DFT results

1. clean Al(111), surface Al atom (bonded to 6 Al, and to C of the adsorbate; 0.6 Å above the adsorbate-free surface's top heavy atom) beside the adsorbed product of the step AlMe3 → AlMe2* + Me*, coverage 0.91 per nm²: r2SCAN ΔSCF on r2SCAN+rVV10 geometries (remark: its lab check passed, but had no case like this; the product may have lower forms) Al 2p3/2 binding energy (referenced to the Fermi level, calibrated to one measured line) 72.57 eV, Al 2p3/2 binding energy shift relative to the substrate peak -0.08 eV, Al 2p3/2 XPS shift due to initial-state effects, measured from the substrate's own peak -0.17 eV, final-state contribution to the Al 2p3/2 core-level shift relative to the substrate peak 0.09 eV
2. chlorinated α-Al2O3(0001), with 5.1 terminal Cl and 5.1 bridging OH per nm², surface Al atom (bonded to 3 O, and to N of the adsorbate; 2.2 Å below the adsorbate-free surface's top heavy atom) beside the adsorbed product of the step O-H* + SiH(NMe2)3 → O-SiH(NMe2)2* + HNMe2, coverage 0.73 per nm²: HSE06 ΔSCF on r2SCAN+rVV10 geometries (remark: its lab check passed, but had no case like this; its calibration, in a metal, may not carry over; the product may have lower forms) EB(Al 2p3/2) (adsorbate-free surface E_vac = 0, calibrated to one experimental line) 81.27 eV
3. AlN(0001), with three F for every four top Al atoms, surface Al atom (bonded to 3 N, and to Br of the adsorbate; 1.8 Å below the adsorbate-free surface's top heavy atom) beside intact adsorbed HBr, coverage 1.00 per nm²: PBEsol ΔSCF on r2SCAN+rVV10 geometries (remark: its lab check passed, but had no case like this; the slab has an unscreened polarization field; the slab's own field lowers the top's lines by roughly 0.55 eV against the substrate's; its calibration, in a metal, may not carry over; at best metastable, as a reacted form is lower; a bond of the surface opens) EB(Al 2p3/2) (adsorbate-free surface E_vac = 0, calibrated to one experimental line) 80.14 eV